DFT results

BiSnSbTe$_4$, freestanding sheet by BLYP => m$_h$* (harmonic average over directions) 0.599 m_e
BiBr (space group C2/m) by rev-vdW-DF2 => m$_h$* (harmonic average over directions) 0.435 m_e
Ti$_3$HfO$_8$ (space group C2/m) by DFT-PBE => m$_h$* (harmonic average over directions) 3.044 m_e
ordered InGa0.5Al0.5O3 (space group #146) by DFT-PBE => m$_h$* (harmonic average over directions) 1.950 m_e
Sc$_2$Ge$_2$Te$_5$ (space group P-3m1), -1% biaxial strain in the (0001) plane by r2SCAN+rVV10 => m$_h$* (harmonic average over directions) 0.643 m_e, strain energy 1.669 meV atom⁻¹, average in-plane normal stress (+ tensile, − compressive) -0.952 GPa
Al$_2$GaInN$_4$ (space group P-42m) by DFT-PBE => m$_h$* (harmonic average over directions) 0.457 m_e
BiAg$_3$S$_3$ (space group R3c) by MS2 => m$_h$* (harmonic average over directions) 0.471 m_e
Tl$_3$GeF$_7$ (space group P4/mbm), -1.6% biaxial strain in the (001) plane by DFT-r2SCAN => m$_h$* (harmonic average over directions) 1.115 m_e, strain energy 1.774 meV atom⁻¹, average in-plane normal stress (+ tensile, − compressive) -0.761 GPa
SnCdGe2N4 (space group Cm), on the lattice of SnZnGe2N4 by DFT-PBEsol (remark: doubtful: the gap is so narrow that the bands may be inverted) => m$_h$* (harmonic average over directions) 1.060 m_e
AuKSeO$_6$ (space group P312), at 12 GPa by PBEsol+D3(BJ) => m$_h$* (harmonic average over directions) 2.663 m_e
TiHfPb$_2$O$_6$ (space group P4/mmm) by LAK (remark: doubtful) => m$_h$* (harmonic average over directions) 1.671 m_e
SrBaTi2O6 (space group Amm2) by DFT-r2SCAN (remark: doubtful) => m$_h$* (harmonic average over directions) 1.237 m_e
Cd3Zn3STe5 (space group P3m1) by DFT-r2SCAN => m$_h$* (harmonic average over directions) 0.287 m_e
Ti$_2$ScKO$_6$ (space group Amm2) by TPSS => m$_h$* (harmonic average over directions) 1.607 m_e
Ag$_2$ClI (space group R-3m) by DFT-PBEsol (remark: doubtful: the gap is so narrow that the bands may be inverted) => m$_h$* (harmonic average over directions) 0.396 m_e
CdSnO$_2$ (space group P4mm), on the lattice of SnZnO2 by PBE+D3(BJ) => m$_h$* (harmonic average over directions) 0.825 m_e